| Compound | Space group | Theory | Result |
|---|---|---|---|
| pyrochlore dysprosium stannate | - | DFT (r2SCAN) | mean force-constant self-term for Dy 184 N/m; mean force-constant self-term for Sn 458 N/m; mean force-constant self-term for O 212 N/m |
| hexagonal AuLaSb | P63/mmc, #194 | r²SCAN+rVV10 | vibrational free energy F_vib at T = 50 K 17 meV atom⁻¹; vibrational free energy F_vib at T = 100 K 9 meV atom⁻¹; vibrational free energy F_vib at T = 200 K -21 meV atom⁻¹; vibrational free energy F_vib at T = 298 K -63 meV atom⁻¹; vibrational free energy F_vib at T = 600 K -236 meV atom⁻¹; vibrational free energy F_vib at T = 1000 K -526 meV atom⁻¹ |